Cs2CaZn2O4 in C2/m / r²SCAN / electron DOS effective mass 0.38 mₑ / Nc at 300 K 5.8e+18 cm^-3 / CB1–CB2 separation 1.65 eV / effective mass of a hole (m*h) 3.2 mₑ / m*_DOS,h 4.2 mₑ / effective valence band density of states (300 K) 2.1e+20 cm^-3
C18H46Cl2N2O2Si2 in P-1 / r²SCAN+rVV10 / electron DOS effective mass 1.5 mₑ / Nc at 300 K 4.5e+19 cm^-3 / CB1–CB2 separation 0.29 eV / effective mass of a hole (m*h) 18 mₑ / m*_DOS,h 9.8 mₑ / effective valence band density of states (300 K) 7.6e+20 cm^-3
RbWCl6 in C2/c / r²SCAN+U+rVV10 / electron DOS effective mass 7.7 mₑ / Nc at 300 K 5.4e+20 cm^-3 / energy difference from the first conduction band to the next with the same spin 0.02 eV / effective mass of a hole (m*h) 7.2 mₑ / m*_DOS,h 7.5 mₑ / effective valence band density of states (300 K) 5.2e+20 cm^-3
C12H18BaN8O10 in C2 / r²SCAN+rVV10 / electron DOS effective mass 8.3 mₑ / Nc at 300 K 6e+20 cm^-3 / CB1–CB2 separation 0.02 eV / effective mass of a hole (m*h) 3.3 mₑ / m*_DOS,h 8.5 mₑ / effective valence band density of states (300 K) 6.2e+20 cm^-3
HgN3 in P2_1/c / r²SCAN+rVV10 / electron DOS effective mass 1.8 mₑ / Nc at 300 K 6.1e+19 cm^-3 / CB1–CB2 separation 0.13 eV / effective mass of a hole (m*h) 0.84 mₑ / m*_DOS,h 1.8 mₑ / effective valence band density of states (300 K) 5.8e+19 cm^-3
Fe2(NH3)10OCl4·8NH3 in P-1 / r²SCAN+U+rVV10 / electron DOS effective mass 22 mₑ / Nc at 300 K 2.6e+21 cm^-3 / energy difference from the first conduction band to the next with the same spin 0.13 eV / m*_DOS,h 16 mₑ / effective valence band density of states (300 K) 1.6e+21 cm^-3 / VB1–VB2 splitting in the spin channel of the VBM 0.22 eV
FrBi2F7 in Cmmm / r²SCAN / electron DOS effective mass 3.4 mₑ / Nc at 300 K 1.5e+20 cm^-3 / CB1–CB2 separation 0.04 eV / effective mass of a hole (m*h) 0.80 mₑ / m*_DOS,h 1.6 mₑ / effective valence band density of states (300 K) 4.9e+19 cm^-3
TeSe2 in P2_1 / r²SCAN+rVV10 / electron DOS effective mass 0.92 mₑ / Nc at 300 K 2.2e+19 cm^-3 / CB1–CB2 separation 0.40 eV / effective mass of a hole (m*h) 0.36 mₑ / m*_DOS,h 1.2 mₑ / effective valence band density of states (300 K) 3.1e+19 cm^-3
Cs2ReI2Br4 in I4/mmm / r²SCAN+rVV10 / electron DOS effective mass 5.8 mₑ / Nc at 300 K 3.5e+20 cm^-3 / energy difference from the first conduction band to the next with the same spin 0.00 eV / effective mass of a hole (m*h) 2.5 mₑ / m*_DOS,h 3.9 mₑ / effective valence band density of states (300 K) 2e+20 cm^-3
RbLiNpSe3 in Cmcm / r²SCAN+rVV10 / electron DOS effective mass 5.3 mₑ / Nc at 300 K 3.1e+20 cm^-3 / energy difference from the first conduction band to the next with the same spin 0.04 eV / effective mass of a hole (m*h) 2.5 mₑ / m*_DOS,h 3.1 mₑ / effective valence band density of states (300 K) 1.4e+20 cm^-3
YFeO3 in P6_3/mmc / r²SCAN+U / electron DOS effective mass 15 mₑ / Nc at 300 K 1.4e+21 cm^-3 / energy difference from the first conduction band to the next with the same spin 0.00 eV / effective mass of a hole (m*h) 4.4 mₑ / m*_DOS,h 13 mₑ / effective valence band density of states (300 K) 1.1e+21 cm^-3
MnInAlS4 in I-4 / r²SCAN / electron DOS effective mass 0.97 mₑ / Nc at 300 K 2.4e+19 cm^-3 / energy difference from the first conduction band to the next with the same spin 0.11 eV / effective mass of a hole (m*h) 2.3 mₑ / m*_DOS,h 2.5 mₑ / effective valence band density of states (300 K) 1e+20 cm^-3